[PBEsol] Sr2VN3 (C2/c), Ti substituting for V, 1 in 4: substitutional energy = 1.19 eV
[PET-OMat-S (machine-learned potential)] LiAgAl2S4 (I-4), point defect As_{S}, 1 in 16: substitutional energy = 2.49 eV
[SevenNet-l3i5 (machine-learned potential)] Sn4SiGe5 (Cm), point defect In_{Sn} (site 2 of 4), 1 in 12: substitutional energy = 0.14 eV
[r2SCAN+SOC] BaIrGe (P4/nmm), point defect As_{Ge}, 1 in 16 (remark: doubtful: it includes the strain energy of another functional's geometry): substitutional energy = -0.43 eV
[PBEsol] Ga2GeO5 (Pnnm), point defect P_{O} (site 2 of 4), 1 in 20: substitutional energy = 5.51 eV
[PET-OMAD-S (machine-learned potential)] Ti4Ir7Si6 (Im-3m), point defect Mg_{Ti}, 1 in 8: substitutional energy = 0.71 eV
[r2SCAN] Ni2AuSn4 (R-3m), point defect Cd_{Au}, 1 in 4: substitutional energy = 0.59 eV
[TM] ZrPtSe2Te2 (P3m1), point defect As_{Se} (next to 3 Zr), 1 in 8 (remark: doubtful: it includes the strain energy of another functional's geometry): substitutional energy = 1.28 eV
[PET-OMat-S (machine-learned potential)] Ba2Pd5B4 (C2/m), Al substituting for B (9-fold site), 1 in 12: substitutional energy = 0.38 eV
[HSE06] Mg4La2RhAg (Amm2), point defect Y_{La} (13-fold site), 1 in 8: substitutional energy = 0.15 eV
[r2SCAN+rVV10] VPt3S8 (P-3m1), Nb substituting for Pt (site 1 of 2), 1 in 9: substitutional energy = -0.97 eV
[LDA] theta-alumina (C2/m), point defect Mo_{Al} (6-fold site), 1 in 12 (remark: doubtful: it includes the strain energy of another functional's geometry): substitutional energy = 5.57 eV
[PBEsol] Ti3Ta4SiC4 (P3m1), Nb substituting for Ta (site 1 of 4), 1 in 16: substitutional energy = 0.03 eV
[r2SCAN] InAsS (P21/m), Si substituting for As, 1 in 8 (remark: doubtful): substitutional energy = 0.72 eV
[r2SCAN+D3(BJ)] InClBr2 (P1), point defect I_{Cl} (site 2 of 2), 1 in 8: substitutional energy = 0.78 eV
[PBEsol] CdZn5S3Se3 (Cm), point defect Li_{Zn} (site 3 of 5), 1 in 15: substitutional energy = 0.21 eV
[PET-OMat-S (machine-learned potential)] Mn5Ir (P-62m), point defect Ni_{Mn} (next to 2 Ir and 10 Mn), 1 in 30: substitutional energy = 0.12 eV
[r2SCAN+SOC] Ba2Au6ZnGa (R-3m), point defect Si_{Ga}, 1 in 4 (remark: doubtful: it includes the strain energy of another functional's geometry): substitutional energy = 0.00 eV
[r2SCAN+SOC] Au6Si (P4/mmm), point defect Pt_{Au} (site 2 of 3), 1 in 24: substitutional energy = 0.28 eV
[HSE06] M-type gadolinium tantalate (C2/c), point defect Au_{Ta}, 1 in 4 (remark: doubtful: it includes the strain energy of another functional's geometry): substitutional energy = 13.32 eV
[MACE-MPA-0 (machine-learned potential)] calcium pyrotantalate (Fd-3m), point defect S_{O} (next to 2 Ta), 1 in 28: substitutional energy = 4.78 eV
[rVV10] TaWSSe3 (Cm), point defect Sb_{Se} (site 1 of 6), 1 in 12: substitutional energy = 1.81 eV
[PBEsol] Cu2HfAs2 (P-3m1), point defect Si_{As}, 1 in 18: substitutional energy = 0.22 eV
[LDA] Ti8C4N3O (R-3m), point defect Cl_{C} (site 1 of 2), 1 in 8 (remark: doubtful: it includes the strain energy of another functional's geometry): substitutional energy = 2.38 eV
[rMS-RPBEl] fluorite-type PtSn2 (Fm-3m), Sc substituting for Sn, 1 in 16 (remark: doubtful: it includes the strain energy of another functional's geometry): substitutional energy = -1.75 eV
[PET-OMat-S (machine-learned potential)] LaScGa6 (P4/mmm), point defect Ge_{Ga} (next to 8 Ga, 2 La and 2 Sc), 1 in 24: substitutional energy = -0.06 eV
[PET-OMat-S (machine-learned potential)] In5Al2As7 (I-4m2), point defect Hg_{In} (site 1 of 3), 1 in 10: substitutional energy = 1.08 eV
[LDA] zirconium tetrafluoride (I41/amd), point defect Hf_{Zr}, 1 in 8 (remark: doubtful: it includes the strain energy of another functional's geometry): substitutional energy = 0.04 eV
[SG4] Zr2Ti3Ir (R-3m), point defect Hf_{Zr}, 1 in 8: substitutional energy = 0.06 eV
[PBEsol] Ba4PdP2 (I-42d), point defect Cu_{Pd}, 1 in 4 (remark: doubtful): substitutional energy = 1.17 eV
[r2SCAN+SOC] LaCuO3 (R-3c), point defect Ta_{Cu}, 1 in 8 (remark: doubtful: it includes the strain energy of another functional's geometry): substitutional energy = -8.35 eV
[rVV10] nickel chloride (P63mc), point defect S_{Cl} (site 2 of 2), 1 in 16: substitutional energy = 1.45 eV